{"compound": "rhombohedral In2GaAlO6", "space_group": "R3, no. 146", "system": "+2.25% shear deformation between [1-100] and [0001]", "method": "HSE06@PBE", "computed band-gap energy [eV]": 3.48}
{"compound": "monoclinic GeSiO4", "space_group": "P21, no. 4", "system": "+0.75% shear deformation between [001] and [010]", "method": "HSE06@PBE", "computed band-gap energy [eV]": 5.91}
{"compound": "HfTiTe4", "space_group": "P-3m1", "method": "LDA", "computed band-gap energy [eV]": 0.00}
{"compound": "orthorhombic NiRu", "space_group": "Pmm2, no. 25", "method": "LDA", "computed band-gap energy [eV]": 0.00}